At the HSE06 level, orthorhombic KTl2CuCl5 [Ibam] shows a calculated smallest valence-to-conduction band separation at the same k-point of 1.10 eV and a calculated band gap in the presence of spin-orbit coupling of 1.07 eV.